First-principles data

Crystal; Space group; Case; Theory; Result
tetragonal MnLiSbSe4; I-4; -; DFT (r2SCAN); "largest atomic moment 4.29 μB; magnetisation 0.00 T; lead of parallel spins over the best other order -14.4 meV per magnetic atom"
Yb2OsRh3B4; C2; no spin; DFT (r2SCAN); bulk modulus 175 GPa
cubic AlTc2Ti; Fm-3m; -; DFT (r2SCAN); "shear modulus 64 GPa; Young's modulus 174 GPa"
tetragonal Cd4RbAs3; P4/mmm; -; hybrid DFT (HSE06); "bulk modulus in HSE06 28 GPa; shear modulus in HSE06 11 GPa; Young's modulus in HSE06 30 GPa"